Calculations on BaSiF₆ (R3̄) with DFT-PBEsol (remark: doubtful) yield a harmonic average of the effective mass of holes over crystal directions of 4.356 m_0. With DFT-PBEsol, we obtain for Zn₅SSe₄ (I4̄m2) a harmonic average of the effective mass of holes over crystal directions of 0.263 m_0, a Hill-averaged shear modulus G_H of 29.87 GPa, a modulus of elasticity (Hill average) of 78.10 GPa, a c11 of 115.4 GPa and a c12 of 32.54 GPa. With rVV10, we obtain for TiAsPO₆F₂ (P3m1) (remark: doubtful) a harmonic average of the effective mass of holes over crystal directions of 2.043 m_0. With DFT-PBEsol, we obtain for Cs3SO4Br (P-43m) (remark: doubtful) a harmonic average of the effective mass of holes over crystal directions of 6.325 m_0. Calculations on MgCdZn₂SeS₃ (Cm) with DFT-PBEsol yield a harmonic average of the effective mass of holes over crystal directions of 0.397 m_0, a Hill-averaged shear modulus G_H of 23.17 GPa, a modulus of elasticity (Hill average) of 62.13 GPa, an ω_max(Γ) of the simulation cell of 358.9 cm^-1, a ΔH_mix relative to MgCdZn₂Se₄ (I4̄2m) and MgCdZn₂S₄ (I4̄2m) of 4.064 meV atom⁻¹ and a Poisson's ratio (Hill) of 0.341. Calculations on SnZr₂S₂Se₄ (C2) with r2SCAN+D3(BJ) yield a harmonic average of the effective mass of holes over crystal directions of 0.635 m_0. With r2SCAN+D3(BJ), we obtain for Cs₂K₂BeBi₂ (R3̄m) (remark: doubtful) a harmonic average of the effective mass of holes over crystal directions of 1.287 m_0. Calculations on SrAl2S2Se2 (Cccm) with PBEsol+D3(BJ) yield a harmonic average of the effective mass of holes over crystal directions of 0.754 m_0.